## monoclinic TaWMo3 [Cm, monoclinic], (010) facet, 4.5 Å thick
DFT-PBEsol results
average DOS within approximately ±0.2 eV of the Fermi level: 1.115 states/eV per atom

## TiZnGa, (11-20) film, about 8 Å thick, with Pb for the outermost Ga
DFT-HSE06 results
average DOS within approximately ±0.2 eV of the Fermi level: 0.352 states/eV per atom

## orthorhombic Ti4Ni2P3 [Amm2, orthorhombic]
optPBE-vdW results
average DOS within approximately ±0.2 eV of the Fermi level: 0.563 states/eV per atom

## tetragonal Zr4N5 [I4/m, tetragonal], (100) facet, 14.4 Å thick
DFT-PBEsol results
average DOS within approximately ±0.2 eV of the Fermi level: 0.172 states/eV per atom

## monoclinic HfZr2STe5 [Cm, monoclinic]
r2SCAN+D3(BJ) results
average DOS within approximately ±0.2 eV of the Fermi level: 0.175 states/eV per atom

## tetragonal TaCu2Al [P4mm, tetragonal], (110) facet, 6.0 Å thick
DFT-HSE06 results
average DOS within approximately ±0.2 eV of the Fermi level: 0.433 states/eV per atom

## trigonal BaMgAu2Zn2 [P-3m1, trigonal], (10-10) facet, 15.6 Å thick
optB88-vdW results
average DOS within approximately ±0.2 eV of the Fermi level: 0.464 states/eV per atom

## trigonal Y3IrAg2 [P-3m1, trigonal], (10-10) facet, 12.8 Å thick
DFT-r2SCAN results
average DOS within approximately ±0.2 eV of the Fermi level: 0.707 states/eV per atom

## tetragonal Ti2NiAu [P4mm, tetragonal], (110) facet, 11.1 Å thick
HISS results
average DOS within approximately ±0.2 eV of the Fermi level: 0.494 states/eV per atom

## hexagonal Cu3Si (tricopper silicide) [P63/mmc, hexagonal], (0001) facet, 8.1 Å thick
PBEsol+D3(BJ)-ATM results
average DOS within approximately ±0.2 eV of the Fermi level: 0.285 states/eV per atom

## monoclinic Sr2In3Bi2 [C2/m, monoclinic], (100) facet, 5.6 Å thick
DFT-PBEsol results
average DOS within approximately ±0.2 eV of the Fermi level: 0.372 states/eV per atom

## tetragonal TiCo2Al3 [P4/mmm, tetragonal]
PBEsol+SOC results
average DOS within approximately ±0.2 eV of the Fermi level: 0.528 states/eV per atom

## hexagonal Zr3Ir2RhAl3 [P-62m, hexagonal], (10-10) facet, 18.3 Å thick
DFT-HSE06 results
average DOS within approximately ±0.2 eV of the Fermi level: 0.502 states/eV per atom

## monoclinic WTaAs3 [C2/m, monoclinic]
HSE12s results
average DOS within approximately ±0.2 eV of the Fermi level: 0.302 states/eV per atom

## tetragonal EuPdGe3 [I4mm, tetragonal], (100) facet, 6.6 Å thick
DFT-HSE06 results
average DOS within approximately ±0.2 eV of the Fermi level: 0.350 states/eV per atom
spin polarization near the Fermi level: 4.25 %
highest spin moment of any atom: 6.963 μ_B

## tetragonal CaCuBi [P4/nmm, tetragonal], (100) facet, 11.3 Å thick
TM results
average DOS within approximately ±0.2 eV of the Fermi level: 0.198 states/eV per atom

## tetragonal Nb6WPd [I4/mmm, tetragonal], (100) facet, 9.2 Å thick
DFT-r2SCAN results
average DOS within approximately ±0.2 eV of the Fermi level: 1.036 states/eV per atom

## Mo6Ag [Fmmm], (010) surface, 10.9 Å film
AM05 results
average DOS within approximately ±0.2 eV of the Fermi level: 0.759 states/eV per atom

## SnAs (tin arsenide), (110) surface slab, thickness ≈ 12 Å, Al substituted for the outermost Sn
DFT-PBEsol results
remark: doubtful
average DOS within approximately ±0.2 eV of the Fermi level: 0.413 states/eV per atom

## hexagonal SrZn2 [P63/mmc, hexagonal], (10-10) facet, 10.0 Å thick
HSE12s results
average DOS within approximately ±0.2 eV of the Fermi level: 0.562 states/eV per atom

## monoclinic RhZn2Ga [P21/m, monoclinic], (010) facet, 8.3 Å thick
DFT-r2SCAN results
average DOS within approximately ±0.2 eV of the Fermi level: 0.436 states/eV per atom

## hexagonal Y2Fe3Al [P63/mmc, hexagonal], (10-10) facet, 8.9 Å thick
DFT-PBEsol results
average DOS within approximately ±0.2 eV of the Fermi level: 1.048 states/eV per atom
spin polarization near the Fermi level: -32.86 %
highest spin moment of any atom: 2.091 μ_B

## tetragonal Y2Au2Bi [P4/mbm, tetragonal], (100) facet, 3.9 Å thick
MS-PBEl results
average DOS within approximately ±0.2 eV of the Fermi level: 0.528 states/eV per atom

## tetragonal ZrTi2C3 [I4/mmm, tetragonal], (110) facet, 6.7 Å thick
DFT (LDA) results
average DOS within approximately ±0.2 eV of the Fermi level: 0.222 states/eV per atom